Compound; Space group; Case; Theory; Remark; Result
trigonal Cu3In; P-3m1; at 4 GPa; DFT-LDA; doubtful; electronic density of states near the Fermi level (within about 0.2 eV) 0.300 states/eV per atom
monoclinic NbMo3N4; P2/m; -; DFT (PBEsol); -; electronic density of states near the Fermi level (within about 0.2 eV) 0.475 states/eV per atom
hexagonal Mn2IrCoGe2; P-6m2; +2% biaxial strain parallel to (0001), zero out-of-plane strain; DFT (PBEsol); -; "electronic density of states near the Fermi level (within about 0.2 eV) 0.720 states/eV per atom; electron spin polarization in an energy window around EF -6.66 %; largest local spin magnetic moment μ_spin 2.859 Bohr magnetons; average of the two in-plane principal stresses (tension taken as positive) 8.748 GPa"
tetragonal MnFePt3Ni3; P-4m2; -; DFT (r2SCAN); -; "electronic density of states near the Fermi level (within about 0.2 eV) 0.416 states/eV per atom; electron spin polarization in an energy window around EF -31.83 %; largest local spin magnetic moment μ_spin 3.936 Bohr magnetons"
hexagonal TiOsP; P-62m; -2% (10-10) biaxial strain; rSCAN; doubtful: the average over energy may be far from the value at the Fermi level itself, and can even change the other way; electronic density of states near the Fermi level (within about 0.2 eV) 0.656 states/eV per atom
rhombohedral HfTa2TiSi4; R3m; -; rSCAN; -; electronic density of states near the Fermi level (within about 0.2 eV) 0.525 states/eV per atom
hexagonal BaVSe3; -; ferromagnetic order; MS2; -; "electronic density of states near the Fermi level (within about 0.2 eV) 0.475 states/eV per atom; electron spin polarization in an energy window around EF 79.46 %; largest local spin magnetic moment μ_spin 1.554 Bohr magnetons"
trigonal PdNi; P-3m1; -2% (0001) biaxial strain; DFT (PBEsol); -; "electronic density of states near the Fermi level (within about 0.2 eV) 1.896 states/eV per atom; average Fermi velocity 2.264 10⁵ m/s; electron spin polarization in an energy window around EF -71.45 %; largest local spin magnetic moment μ_spin 0.781 Bohr magnetons; strain energy Es 10.57 meV per atom; average of the two in-plane principal stresses (tension taken as positive) -7.158 GPa"
hexagonal TiSeTe; P-6m2; -; DFT (r2SCAN); -; electronic density of states near the Fermi level (within about 0.2 eV) 0.369 states/eV per atom
orthorhombic TiTaNb2Ru4; Amm2; at 6 GPa; DFT (PBE); -; electronic density of states near the Fermi level (within about 0.2 eV) 0.924 states/eV per atom
tetragonal nickel monosilicide; P4/mmm; -; DFT (PBEsol); -; electronic density of states near the Fermi level (within about 0.2 eV) 0.413 states/eV per atom
monoclinic Ni4Hg3Sn3; P2/m; +0.75% (001) biaxial strain; DFT (PBE); -; "electronic density of states near the Fermi level (within about 0.2 eV) 0.505 states/eV per atom; strain energy Es 0.709 meV per atom; average of the two in-plane principal stresses (tension taken as positive) 0.913 GPa"
AlIn2GaSe6; R3; -; DFT (PBE); doubtful; electronic density of states near the Fermi level (within about 0.2 eV) 0.013 states/eV per atom
orthorhombic Zn3CTe; Pmmm; -; PBEsol+SOC; -; electronic density of states near the Fermi level (within about 0.2 eV) 0.210 states/eV per atom
rhombohedral TaV2MoSe6; R3; -; DFT (r2SCAN); -; "electronic density of states near the Fermi level (within about 0.2 eV) 0.714 states/eV per atom; electron spin polarization in an energy window around EF 17.08 %; largest local spin magnetic moment μ_spin 2.154 Bohr magnetons"
trigonal SnSi2CGe2; P3m1; -; rev-vdW-DF2; -; electronic density of states near the Fermi level (within about 0.2 eV) 0.270 states/eV per atom
trigonal Hf2NbMoN4; P3m1; -0.8% (0001) biaxial strain; DFT-LDA; -; electronic density of states near the Fermi level (within about 0.2 eV) 0.452 states/eV per atom
hcp yttrium; -; -; DFT (PBEsol); -; "electronic density of states near the Fermi level (within about 0.2 eV) 1.943 states/eV per atom; average Fermi velocity 2.782 10⁵ m/s; free-carrier plasma energy averaged over all directions 4.196 eV; unscreened plasma energy in the basal plane 3.534 eV; bare c-axis plasma frequency ωp,c 5.275 eV; direction-averaged ρλ 9.812 10⁻¹⁶ Ω m²"
trigonal WSiC2; P3m1; +1% biaxial strain parallel to (0001), zero out-of-plane strain; DFT (PBEsol); doubtful: the average over energy may be far from the value at the Fermi level itself, and can even change the other way; electronic density of states near the Fermi level (within about 0.2 eV) 0.354 states/eV per atom
YPtIn; P-62m; -; DFT (PBEsol); -; electronic density of states near the Fermi level (within about 0.2 eV) 0.667 states/eV per atom
monoclinic WNbCN; Pm; -; DFT (PBE); -; electronic density of states near the Fermi level (within about 0.2 eV) 0.518 states/eV per atom
trigonal InBPAs; P3m1; -1.6% (10-10) biaxial strain; DFT (r2SCAN); -; electronic density of states near the Fermi level (within about 0.2 eV) 0.032 states/eV per atom
WGeSi; I4mm; +0.75% biaxial strain in the (100) plane; DFT (PBE); -; "electronic density of states near the Fermi level (within about 0.2 eV) 0.179 states/eV per atom; average Fermi velocity 4.781 10⁵ m/s"
rhombohedral NiCoO2; R-3m; -; DFT (PBEsol); doubtful; electronic density of states near the Fermi level (within about 0.2 eV) 0.444 states/eV per atom